Calculated properties

crystal; symmetry; case; functional; remark; result
TiFeSb; P63mc; -; SevenNet-0 (machine-learned potential); doubtful: it relaxed to a cell whose proportions differ from the given one's by over 8%; lowest q = 0 optical phonon frequency ν_opt (minus sign if imaginary) 74.66 cm⁻¹
Ta3Ag; Cmmm; at 8 GPa; r²SCAN+rVV10; -; volume 17.0 Å3/atom
Sr8RuIrO12; R-3; -; r²SCAN; -; formation enthalpy -2.58 eV/atom
cubic KPbF3; #221; -; LDA; -; average electron effective mass 0.80 m_e
LiBaH3; Pm-3m; -; PBEsol+D3(BJ); -; formation enthalpy -0.66 eV/atom
trigonal In5Ga2BN8; #156; -; PBEsol; -; volume 13.3 Å3/atom
cubic Li2RhGa; #216; -; N12; "doubtful: the differences between the cells may be largely numerical noise or rounding; without LO-TO splitting"; highest Γ-point phonon frequency 470 cm⁻¹
Nb2Cu3Ni; P63/mmc; on the lattice of Nb2Cu3Al; PBEsol; -; electronic DOS in a window of about ±0.4 eV centered on the Fermi energy 1.089 states/eV per atom